Calculations on AgGa<sub>2</sub>AsTe<sub>2</sub> (I-4m2, No. 119) with r²SCAN (remark: without LO-TO splitting) yield a top optical phonon of 248 cm-1.
Calculations on ordered Zr<sub>0.5</sub>Hf<sub>0.5</sub>Zn<sub>2</sub> (F-43m, No. 216) with HSE06 (remark: without LO-TO splitting) yield a top optical phonon of 270 cm-1.
With PBEsol, we obtain for LiYTe<sub>2</sub> (I4<sub>1</sub>/amd, No. 141) (remark: without LO-TO splitting) a top optical phonon of 169 cm-1.
With PET-OMat-S (machine-learned potential), we obtain for Mn2 Si2 Y1 (I4/mmm, no. 139) (same cell size and shape as ScMn₂Si₂) (remark: without LO-TO splitting) a top optical phonon of 424 cm-1.
With r²SCAN, we obtain for Be2CdZnTe4 (I-4) (remark: without LO-TO splitting) a top optical phonon of 456 cm-1.
Calculations on LaYO3 (R-3) with PBEsol (remark: without LO-TO splitting) yield a top optical phonon of 547 cm-1.
Calculations on TiV<sub>2</sub>MoO<sub>6</sub> (R3, No. 146) (+2.4% (11-20) biaxial strain, out-of-plane dimension fixed) with PET-OMat-S (machine-learned potential) (remark: without LO-TO splitting) yield a top optical phonon of 602 cm-1.
With r²SCAN, we obtain for NbNi<sub>2</sub> (Immm, No. 71) (remark: without LO-TO splitting) a top optical phonon of 239 cm-1.